Cu incorporated on the Ru sublattice (CuRu) in C1 Ga2 Ru2 Y1 (P4/mmm, no. 123) (1 of 8 replaced) was studied in DFT (PBEsol), where its substitution energy E_sub equals 1.43 eV.

Within PET-MAD-S 1.6 (machine-learned potential), Tl substituting for Ga in Zr2Pt2GaBi (I-42d) (1 in 4) is found to have a substitution energy E_sub of 0.86 eV.

Within optPBE-vdW, Zn incorporated on the Al sublattice (ZnAl) in Al1 La1 Ni1 (P21/c, no. 14) (1 of 8 replaced) is found to have a substitution energy E_sub of 0.54 eV.

Within r2SCAN+D3(BJ), Sr incorporated on the Hf sublattice (SrHf) in CdI2-type HfTe2 (1 of 9 replaced) is found to have a substitution energy E_sub of 0.46 eV.

Within r2SCAN meta-GGA, Co incorporated on the Fe sublattice (CoFe) in Fe4 Nb1 Ti1 (F-43m, no. 216) (1 of 16 replaced) (remark: doubtful) is found to have a substitution energy E_sub of -0.08 eV.

Within rVV10, Zn incorporated on the Nb sublattice (ZnNb) in 1T-NbSe2 (P-3m1, no. 164) (1 of 9 replaced) is found to have a substitution energy E_sub of 2.12 eV.

Cu substituting for Hf in 1T-HfS2 (P-3m1) (1 in 9) was studied in rVV10 (remark: doubtful), where its substitution energy E_sub equals 6.28 eV.

Within MS0, S incorporated on the O sublattice (SO) (site 3 of 3) in O3 W1 (P212121, no. 19) (1 of 24 replaced) (remark: doubtful: it includes the strain energy of another functional's geometry) is found to have a substitution energy E_sub of 3.71 eV.

Within DFT (PBEsol), K incorporated on the Ba sublattice (KBa) (site 1 of 2) in Ba3 La1 Te4 (Cmmm, no. 65) (1 of 12 replaced) is found to have a substitution energy E_sub of 0.86 eV.

Pd incorporated on the Au sublattice (PdAu) in Au1 Zr1 (P4/nmm, no. 129) (1 of 16 replaced) was studied in r2SCAN+SOC (remark: doubtful: it includes the strain energy of another functional's geometry), where its substitution energy E_sub equals -0.07 eV.

Within HSE06 hybrid DFT, As incorporated on the Te sublattice (AsTe) (site 2 of 2) in S2 Se1 Te1 W2 (P3m1, no. 156) (1 of 6 replaced) (remark: doubtful: it includes the strain energy of another functional's geometry) is found to have a substitution energy E_sub of 0.24 eV.

Al substituting for Ga in RhPtGa4 (P4/mmm) (1 in 16) was studied in DFT-LDA (remark: doubtful: it includes the strain energy of another functional's geometry), where its substitution energy E_sub equals -0.40 eV.

Hg incorporated on the Al sublattice (HgAl) in Al12 W1 (Im-3, no. 204) (1 of 24 replaced) was studied in HSE06 hybrid DFT, where its substitution energy E_sub equals 0.84 eV.

Zn incorporated on the Al sublattice (ZnAl) in cubic AlN (F-43m, no. 216) (1 of 27 replaced) was studied in r2SCAN+D3(BJ), where its substitution energy E_sub equals 4.84 eV.

Ag incorporated on the Sn sublattice (AgSn) in 4H-SnS2 (1 of 8 replaced) was studied in r2SCAN+D3(BJ), where its substitution energy E_sub equals 2.98 eV.

Within HSE06 hybrid DFT, Ir incorporated on the W sublattice (IrW) in Al5 W1 (P6322, no. 182) (1 of 8 replaced) (remark: doubtful) is found to have a substitution energy E_sub of -0.89 eV.

Cl incorporated on the Te sublattice (ClTe) in Cd3 Se3 Te1 Zn1 (R3m, no. 160) (1 of 4 replaced) was studied in WC (remark: doubtful: it includes the strain energy of another functional's geometry), where its substitution energy E_sub equals 0.00 eV.

Sb incorporated on the Te sublattice (SbTe) (site 1 of 4) in Mo4 S3 Se1 Te4 (P3m1, no. 156) (1 of 12 replaced) was studied in rev-vdW-DF2, where its substitution energy E_sub equals 0.83 eV.

Within rVV10, N incorporated on the S sublattice (NS) (site 2 of 3) in S3 Se1 Sn1 Ta1 (P3m1, no. 156) (1 of 12 replaced) (remark: doubtful) is found to have a substitution energy E_sub of 2.28 eV.

Ag incorporated on the Ca sublattice (AgCa) in As1 Ca2 Cs2 P1 (P4mm, no. 99) (1 of 8 replaced) was studied in PET-OMat-S+D3(BJ) (machine-learned potential), where its substitution energy E_sub equals 2.36 eV.

Within HSE06 hybrid DFT, Al incorporated on the Sn sublattice (AlSn) (site 2 of 2) in Ge3 Si2 Sn1 (Pmm2, no. 25) (1 of 8 replaced) is found to have a substitution energy E_sub of 0.17 eV.

Li substituting for Zn (site 3 of 3) in Mg3Cd2Zn3O8 (Pm) (1 in 6) was studied in DFT-LDA (remark: doubtful: it includes the strain energy of another functional's geometry), where its substitution energy E_sub equals 1.17 eV.

Al substituting for Si in CdSiAs2 (P-4m2) (1 in 8) was studied in r2SCAN+D4, where its substitution energy E_sub equals -1.00 eV.

Pb substituting for Bi in LaBiAl2O6 (R32) (1 in 4) was studied in DFT (PBEsol), where its substitution energy E_sub equals 1.21 eV.